Within r²SCAN, (111) cleavage through a layer of substitutional Sc on Cu sites in Cu (Fm-3m) (4.52 Sc per nm² or 1 per 4 primitive cells of the plane, neutral cell, cut between atomic planes 2.06 Å apart) is found to have a traction (at a rigid opening of 0.25 Å) of 16.4 GPa, a traction (at a rigid opening of 0.45 Å) of 19.8 GPa, a traction (at a rigid opening of 0.5 Å) of 19.9 GPa, a traction (at a rigid opening of 0.65 Å) of 19.3 GPa, a traction (at a rigid opening of 0.9 Å) of 16.6 GPa and a traction (at a rigid opening of 1.4 Å) of 10.1 GPa.

(111) cleavage through a layer of substitutional Cr on Al sites in Al (Fm-3m) (3.63 Cr per nm² or 1 per 4 primitive cells of the plane, neutral cell, cut between atomic planes 2.30 Å apart) was studied in r²SCAN, where its traction (at a rigid opening of 0.25 Å) equals 11.7 GPa, its traction (at a rigid opening of 0.45 Å) equals 14.5 GPa, its traction (at a rigid opening of 0.5 Å) equals 14.6 GPa, its traction (at a rigid opening of 0.65 Å) equals 13.9 GPa, its traction (at a rigid opening of 0.9 Å) equals 11.1 GPa and its traction (at a rigid opening of 1.4 Å) equals 6.31 GPa.